Calculated properties

ωB97M-V//r2SCAN+rVV10 with a CCSD(T) cluster correction predicts that the reaction Si-H* + B2H6 → Si-B2H5* + H2 (ligand exchange on a hydrogen-ended surface) on Si(100)-2×1 with both atoms of every dimer capped by a single H (cell cross-section 1.18 nm² parallel to the surface) (remark: not checked against measurements; other bonds change too) has a forward activation energy, maximum minimum-to-transition-state rise of 1.60 eV and an E_a,rev (largest minimum-to-saddle rise) of 1.41 eV.